First-principles data

With PET-OMat-S (machine-learned potential), we obtain for In2Al4P5As [P3m1] an elastic modulus C44 of 33.65 GPa, a ν_VRH of 0.267 and a calculated Vickers hardness (empirical relation) of 5.894 GPa. With SevenNet-l3i5 (machine-learned potential), we obtain for MoPt3Ni3 [P6_3/m, hexagonal] an elastic modulus C44 of 14.66 GPa, a ν_VRH of 0.417, a speed of sound (longitudinal, polycrystalline) of 3.602 km/s, a transverse sound velocity vt of the polycrystalline aggregate of 1.360 km/s and a Debye temperature from elastic constants of 192.2 K. With EAM (force field), we obtain for CoPt2Cu2 [R-3m, rhombohedral] an elastic modulus C44 of 43.35 GPa, a ν_VRH of 0.367, a speed of sound (longitudinal, polycrystalline) of 3.939 km/s, a transverse sound velocity vt of the polycrystalline aggregate of 1.804 km/s and a Debye temperature from elastic constants of 259.6 K. With MACE-MPA-0 (machine-learned potential), we obtain for Ac4Ag4O4SeS3 [I4mm] an elastic modulus C44 of 26.28 GPa, a maximum phonon frequency at Γ (simulation cell) of 474.4 1/cm, a ν_VRH of 0.299, a speed of sound (longitudinal, polycrystalline) of 3.837 km/s, a transverse sound velocity vt of the polycrystalline aggregate of 2.054 km/s and a Debye temperature from elastic constants of 249.3 K. With rev-vdW-DF2, we obtain for HfZr2S6 [P-31m, trigonal] an elastic modulus C44 of 11.21 GPa and a ν_VRH of 0.215. Calculations on LiMnIrO6 [P312] with PET-OMat-S (machine-learned potential) yield an elastic modulus C44 of 16.97 GPa, a ν_VRH of 0.270, a speed of sound (longitudinal, polycrystalline) of 4.138 km/s, a transverse sound velocity vt of the polycrystalline aggregate of 2.323 km/s and a Debye temperature from elastic constants of 343.9 K. With PET-OMat-S (machine-learned potential), we obtain for ZrTa2Ir2Ga2 [R-3m, rhombohedral] an elastic modulus C44 of 64.93 GPa, a ν_VRH of 0.305, a speed of sound (longitudinal, polycrystalline) of 4.228 km/s, a transverse sound velocity vt of the polycrystalline aggregate of 2.238 km/s and a Debye temperature from elastic constants of 281.6 K. With SevenNet-0 (machine-learned potential), we obtain for Fe3Al2Ge [P6_3/mmc, hexagonal] an elastic modulus C44 of 46.23 GPa, a ν_VRH of 0.357, a speed of sound (longitudinal, polycrystalline) of 6.301 km/s, a transverse sound velocity vt of the polycrystalline aggregate of 2.973 km/s and a Debye temperature from elastic constants of 423.9 K.